DFT results

Q: What does r2SCAN+rVV10 give for the Al$_2$O$_3$ (01$\bar{1}$2) (corundum structure)/Al (111) interface?
A: The equilibrium interfacial distance d$_0$ is 2.00 Å.

Q: What does r2SCAN+rVV10 give for the BiOCl (001) (matlockite structure)/Bi (0001) interface?
A: The equilibrium interfacial distance d$_0$ is 3.08 Å.

Task: estimate the r2SCAN+rVV10 result for the ZnWO$_4$ (010) (wolframite structure)/Cu (001) interface.
Answer: equilibrium interfacial distance d$_0$ 1.95 Å

Q: What does r2SCAN+rVV10 give for the ZrO$_2$ (001) (baddeleyite structure)/Re (0001) interface?
A: The equilibrium interfacial distance d$_0$ is 1.40 Å.

Q: What does r2SCAN+rVV10 give for the ZrO$_2$ (210) (polar orthorhombic hafnia structure)/Ag (001) interface?
A: The equilibrium interfacial distance d$_0$ is 2.00 Å.

Task: estimate the r2SCAN+rVV10 result for the BaF$_2$ (110) (fluorite structure)/Ag (111) interface.
Answer: equilibrium interfacial distance d$_0$ 2.92 Å

Task: estimate the r2SCAN+rVV10 result for the CaWO$_4$ (001) (scheelite structure)/Cu$_3$Au (111) interface.
Answer: equilibrium interfacial distance d$_0$ 2.42 Å

Q: What does r2SCAN+rVV10 give for In(101) on Sc2Si2O7(110) (thortveitite structure)?
A: The equilibrium interfacial distance d$_0$ is 2.60 Å.

Q: What does r2SCAN+rVV10 give for Os(0001) on Si-ended La2SiO5(010) (X1 oxyorthosilicate structure)?
A: The equilibrium interfacial distance d$_0$ is 2.07 Å.

Q: What does r2SCAN+rVV10 give for the Nb$_2$O$_5$ (110) (B-type pentoxide structure)/Ru (0001) interface?
A: The equilibrium interfacial distance d$_0$ is 2.09 Å.

Task: estimate the r2SCAN+rVV10 result for Ag(001) on HfO2(−111) (baddeleyite structure).
Answer: equilibrium interfacial distance d$_0$ 1.94 Å

Q: What does r2SCAN+rVV10 give for the LiGaO$_2$ (010) (β-NaFeO2 structure)/Ni (001) interface?
A: The equilibrium interfacial distance d$_0$ is 1.69 Å.

Q: What does r2SCAN+rVV10 give for the Nb$_2$O$_5$ (111) (B-type pentoxide structure)/Au (111) interface?
A: The equilibrium interfacial distance d$_0$ is 2.29 Å.

Task: estimate the r2SCAN+rVV10 result for the TiO$_2$ (001) (anatase structure)/Re (0001) interface.
Answer: equilibrium interfacial distance d$_0$ 1.43 Å

Task: estimate the r2SCAN+rVV10 result for the Li-terminated LiAlO$_2$ (101) (γ-LiAlO2 structure)/Ba (110) interface.
Answer: equilibrium interfacial distance d$_0$ 1.58 Å

Task: estimate the r2SCAN+rVV10 result for the LaAlO$_3$ (11$\bar{2}$0) (rhombohedral perovskite structure)/CoAl (110) interface.
Answer: equilibrium interfacial distance d$_0$ 2.27 Å

Q: What does r2SCAN+rVV10 give for the GeO$_2$ (101) (rutile structure)/Pb (001) interface?
A: The equilibrium interfacial distance d$_0$ is 1.96 Å.

Q: What does r2SCAN+rVV10 give for the KBr (001) (rock salt structure)/Ir (111) interface?
A: The equilibrium interfacial distance d$_0$ is 2.82 Å.

Task: estimate the r2SCAN+rVV10 result for the La$_2$SiO$_5$ (100) (X1 oxyorthosilicate structure)/Ni (111) interface.
Answer: equilibrium interfacial distance d$_0$ 2.08 Å

Q: What does r2SCAN+rVV10 give for the LaPO$_4$ (010) (monazite structure)/In (101) interface?
A: The equilibrium interfacial distance d$_0$ is 2.40 Å.

Task: estimate the r2SCAN+rVV10 result for Mo(110) on YTaO4(010) (M′-fergusonite structure).
Answer: equilibrium interfacial distance d$_0$ 1.93 Å

Q: What does r2SCAN+rVV10 give for the ThO$_2$ (110) (fluorite structure)/Sb (0001) interface?
A: The equilibrium interfacial distance d$_0$ is 3.24 Å.

Task: estimate the r2SCAN+rVV10 result for the SiO$_2$ (0001) (quartz structure)/Cu (111) interface.
Answer: equilibrium interfacial distance d$_0$ 3.03 Å

Task: estimate the r2SCAN+rVV10 result for Sc(0001) on LaScO3(001) (orthorhombic perovskite structure).
Answer: equilibrium interfacial distance d$_0$ 1.33 Å